* AgC3N2H6S (#2): r2SCAN+rVV10 elastic tensor component C44 7.4 GPa, elastic tensor component C55 14.5 GPa, elastic tensor component C66 7.0 GPa, elastic tensor component C14 -0.6 GPa, elastic tensor component C15 -8.6 GPa, elastic tensor component C16 -4.4 GPa
* antiperovskite Sm3AlC: r²SCAN interband ε2 at 3 eV 11, interband ε2 at 5 eV 6.2
* ScTi5Pd6 (#71): r²SCAN ⟨q_Bader⟩(Sc) 1.56 e, ⟨q_Bader⟩(Ti) 1.24 e, ⟨q_Bader⟩(Pd) -1.29 e
* RbLi6(BO3)2F (#62): r2SCAN shifted to the HSE06 gap refractive index in the long-wavelength limit 1.53, high-frequency dielectric constant 2.33, n(589 nm) 1.54, birefringence Δn at long wavelengths 0.040, 589 nm birefringence 0.042, Abbe number (νd) 72
* Co2HfIn (#225): r²SCAN colour parameter L* 73, colour parameter a* 1, CIE 1976 b* coordinate -4, C*ab 4
* Ti6Ir7Al16 (#225): r²SCAN interband ε2 at 0.5 eV 68, interband ε2 at 0.75 eV 30, interband ε2 at 1 eV 25, interband ε2 at 1.25 eV 20, interband ε2 at 1.5 eV 24, interband ε2 at 2 eV 27
* Ni5Zn2Si (I4/mmm): r²SCAN EFG tensor eigenvalue Vzz for Zn -1.57 ×10²¹ V/m², ηQ(Zn) 0.00, unsigned quadrupole coupling constant (QCC) of Zn 4.64 MHz, frequency of the uppermost Zn NQR line 1.39 MHz, EFG tensor eigenvalue Vzz for Si -0.20 ×10²¹ V/m², ηQ(Si) 0.00
* ordered Ba0.125Ca0.875 (#225): r²SCAN volume scaling exponent of the magnetic moment 0.71, bulk modulus 15.4 GPa
* CsCoBr4 (#98): HSE theoretical lowest direct bandgap 2.30 eV
* belloite (Cu(OH)Cl): HSE size of the largest magnetic moment inside any copper atomic sphere 0.75 μ_B
* Fe2RhSi (#99): r²SCAN EFG tensor eigenvalue Vzz for Rh -2.39 ×10²¹ V/m², ηQ(Rh) 0.00, EFG tensor eigenvalue Vzz for Si -1.57 ×10²¹ V/m², ηQ(Si) 0.00
* YSc2Cu4Ge4 (Immm): r²SCAN elastic tensor component C44 73.4 GPa, elastic tensor component C55 66.8 GPa, elastic tensor component C66 89.8 GPa
* Hf2CAs (#160): r²SCAN ratio of absorption cross-section to particle volume for a small sphere suspended in water at wavelengths of 400 to 700 nm 9.1 μm²/μm³, ratio of absorption cross-section to particle volume for a small sphere suspended in water at wavelengths of 700 to 1350 nm 8.5 μm²/μm³
* CsGdBeTe3 (#63): r2SCAN+rVV10 me*[100] 0.40 m₀, electron mass parallel to the c-axis 1.4 m₀, electron effective mass along [010] 1.7 m₀
* Ba2ZnIn3Al4 (#115): r²SCAN unscreened plasma frequency 3.67 eV, rms band velocity at the Fermi level 7.07 ×10⁵ m/s, ρ0λ product 28.3 ×10⁻¹⁶ Ω m², lowest plasma frequency ωp 1.91 eV, plasma frequency along the direction where it is highest 4.28 eV, ρλ along the most favorable axis 21.7 ×10⁻¹⁶ Ω m²
* Mn4GaGe3 (#146): r²SCAN EFG tensor eigenvalue Vzz for Ga -5.39 ×10²¹ V/m², ηQ(Ga) 0.21, unsigned quadrupole coupling constant (QCC) of Ga 22.3 MHz, frequency of the uppermost Ga NQR line 11.2 MHz, EFG tensor eigenvalue Vzz for Ge -8.30 ×10²¹ V/m², ηQ(Ge) 0.11